DFT results

Ca₃Sn (No. 194)
functional: r2SCAN+D3(BJ)
N(E) within ~0.2 eV of EF: 0.302 states/eV per atom

ThCr2Si2-type TbIr₂Si₂ (100) surface, 6.1 Å film
functional: PBEsol
N(E) within ~0.2 eV of EF: 1.833 states/eV per atom
spin polarization near the Fermi level: -71.59 %
max. atomic spin moment ms: 5.883 μB

UCoP₂ (100) surface (No. 129), 5.5 Å film
functional: r2SCAN
remark: doubtful: the cell isn't fully relaxed
N(E) within ~0.2 eV of EF: 0.885 states/eV per atom
spin polarization near the Fermi level: 36.20 %
max. atomic spin moment ms: 2.403 μB

Ca₅ZnPb₃ (112̄0) surface (No. 193), 9.4 Å film
functional: HSE03
N(E) within ~0.2 eV of EF: 0.590 states/eV per atom

FePt₃Ga (100) surface (No. 15), 4.4 Å film
functional: HISS
N(E) within ~0.2 eV of EF: 0.260 states/eV per atom
spin polarization near the Fermi level: 7.48 %
max. atomic spin moment ms: 3.626 μB

InGa₄Bi (No. 191)
functional: r2SCAN
remark: doubtful
N(E) within ~0.2 eV of EF: 0.335 states/eV per atom

IrRh₂Co₄ (100) surface (No. 12), 4.2 Å film
functional: r2SCAN
N(E) within ~0.2 eV of EF: 1.004 states/eV per atom
spin polarization near the Fermi level: -42.88 %
max. atomic spin moment ms: 2.074 μB

aluminium diboride (No. 191)
functional: HSE06
N(E) within ~0.2 eV of EF: 0.105 states/eV per atom

Y₅PtS₄ (100) surface (No. 139), 5.9 Å film
functional: PBEsol
N(E) within ~0.2 eV of EF: 0.719 states/eV per atom

lanthanum monoantimonide, (110) film, about 15 Å thick, with Lu for the outermost La
functional: HSE03
N(E) within ~0.2 eV of EF: 0.472 states/eV per atom

Sc₃PTe (010) surface (No. 11), 7.8 Å film
functional: PBEsol
N(E) within ~0.2 eV of EF: 1.060 states/eV per atom

BaMnIrAs₂ (100) surface (No. 119), 5.9 Å film
functional: r2SCAN
remark: not the ground state
N(E) within ~0.2 eV of EF: 0.426 states/eV per atom
spin polarization near the Fermi level: 12.50 %
max. atomic spin moment ms: 3.904 μB